First-principles data

- (Gd$_{x}$Dy$_{1-x}$)$_{2}$O$_{3}$ (x = 0.25) [Ia-3], randomly mixed alloy: DFT-r2SCAN mean sizes of spin moments in atomic spheres without the 4f moments of Dy (Gd) 6.85 μB